When rhombohedral intermetallic ZrCu₈In₃ (R3m, No. 160) is calculated with r2SCAN, the Bader volume averaged over Zr sites is 14.4 Å³, the Bader volume averaged over Cu sites is 13.3 Å³ and the Bader volume averaged over In sites is 18.2 Å³.
We ran r2SCAN+rVV10 on orthorhombic La₃SbP (Pnma, No. 62) and found that its Bader volume averaged over La sites is 26.6 Å³, its Bader volume averaged over Sb sites is 42.9 Å³ and its Bader volume averaged over P sites is 30.5 Å³.
When tetragonal intermetallic Hf₂NbIr (P4/mmm, No. 123) is calculated with r2SCAN, the Bader volume averaged over Hf sites is 14.7 Å³, the Bader volume averaged over Nb sites is 21.1 Å³ and the Bader volume averaged over Ir sites is 23.6 Å³.
When rhombohedral intermetallic Sc₄CoCu₂Zn (R3̄m, No. 166) is calculated with r2SCAN, the Bader volume averaged over Sc sites is 11.6 Å³, the Bader volume averaged over Co sites is 22.6 Å³, the Bader volume averaged over Cu sites is 22.1 Å³ and the Bader volume averaged over Zn sites is 23.0 Å³.
We ran r2SCAN on monoclinic AgW₃O₉F (Cc, No. 9) and found that its Bader volume averaged over Ag sites is 18.0 Å³, its Bader volume averaged over W sites is 8.9 Å³, its Bader volume averaged over O sites is 14.2 Å³ and its Bader volume averaged over F sites is 15.2 Å³.
We ran r2SCAN on hexagonal ordered Zr₀.₅Ti₀.₅As₀.₅P₀.₅ (P6̄m2, No. 187) and found that its Bader volume averaged over Zr sites is 13.8 Å³, its Bader volume averaged over Ti sites is 10.1 Å³, its Bader volume averaged over As sites is 25.0 Å³ and its Bader volume averaged over P sites is 22.5 Å³.
We ran r2SCAN+U on triclinic SrCuZn(PO₄)₂ (P1̄, No. 2) and found that its Bader volume averaged over Sr sites is 16.9 Å³, its Bader volume averaged over Cu sites is 9.1 Å³, its Bader volume averaged over Zn sites is 9.6 Å³, its Bader volume averaged over P sites is 2.8 Å³ and its Bader volume averaged over O sites is 13.8 Å³.
When rhombohedral intermetallic YMg₂Pd₉ (R3̄m, No. 166) is calculated with r2SCAN, the Bader volume averaged over Y sites is 15.7 Å³, the Bader volume averaged over Mg sites is 6.7 Å³ and the Bader volume averaged over Pd sites is 19.8 Å³.
When orthorhombic intermetallic PdCuAuGa (Pmmm, No. 47) is calculated with r2SCAN, the Bader volume averaged over Pd sites is 16.2 Å³, the Bader volume averaged over Cu sites is 11.3 Å³, the Bader volume averaged over Au sites is 18.6 Å³ and the Bader volume averaged over Ga sites is 12.1 Å³.
When tetragonal intermetallic MnFeSn₄ (I4/mcm, No. 140) is calculated with r2SCAN, the Bader volume averaged over Mn sites is 14.4 Å³, the Bader volume averaged over Fe sites is 14.3 Å³ and the Bader volume averaged over Sn sites is 23.7 Å³.
We ran r2SCAN on monoclinic yttrium rhodium silicide (Y₂Rh₂Si) (C2/c, No. 15) and found that its Bader volume averaged over Y sites is 15.6 Å³, its Bader volume averaged over Rh sites is 23.6 Å³ and its Bader volume averaged over Si sites is 18.8 Å³.
When orthorhombic lanthanum gold aluminum silicide (La₂Au₅Al₈Si₂) (Cmmm, No. 65) is calculated with r2SCAN, the Bader volume averaged over La sites is 21.9 Å³, the Bader volume averaged over Au sites is 35.9 Å³, the Bader volume averaged over Al sites is 8.2 Å³ and the Bader volume averaged over Si sites is 21.3 Å³.